Simulation summary

Within r2SCAN+rVV10, AgCuHgSiS4 (No. 7) is found to have a formation energy from the elements of -0.45 eV/atom.
Ag2InAlSe4 (I-4) was studied in r2SCAN+rVV10, where its formation energy from the elements equals -0.60 eV/atom.